Simulation summary

RbCu2F4 (space group I41/a) was studied in DFT-r2SCAN, where its Cu–F nearest-neighbor distance equals 1.96 angstrom and its Rb–F nearest-neighbor distance equals 2.83 angstrom.

Within DFT-r2SCAN, La2Bi4O9 (space group No. 165) is found to have a Bi–O nearest-neighbor distance of 2.21 angstrom and a La–O nearest-neighbor distance of 2.40 angstrom.

Within DFT-r2SCAN, Zr10Ge7 (space group No. 162) is found to have a Zr–Ge nearest-neighbor distance of 2.62 angstrom and a d_NN(Zr–Zr) of 2.86 angstrom.

Sr6Os2ON6 (space group No. 148) was studied in DFT-r2SCAN, where its Os–N nearest-neighbor distance equals 1.83 angstrom and its Sr–O nearest-neighbor distance equals 2.54 angstrom.

CsSrRhO3 (space group No. 12) was studied in DFT-r2SCAN, where its Rh–O nearest-neighbor distance equals 1.91 angstrom, its Sr–O nearest-neighbor distance equals 2.55 angstrom and its Cs–O nearest-neighbor distance equals 2.95 angstrom.

Within r2SCAN+rVV10, C6H4INS2 (space group No. 19) is found to have a C–H nearest-neighbor distance of 1.08 angstrom, a d_NN(C–C) of 1.38 angstrom, a N–S nearest-neighbor distance of 1.60 angstrom and a H–I nearest-neighbor distance of 3.03 angstrom.

Nb4MoSe9S (space group R3m) was studied in r2SCAN+rVV10, where its Nb–S nearest-neighbor distance equals 2.48 angstrom, its Mo–Se nearest-neighbor distance equals 2.55 angstrom and its Nb–Se nearest-neighbor distance equals 2.60 angstrom.

Ca2Ta2O7 (calcium pyrotantalate) (space group No. 63) was studied in DFT-r2SCAN, where its Ta–O nearest-neighbor distance equals 1.88 angstrom and its Ca–O nearest-neighbor distance equals 2.40 angstrom.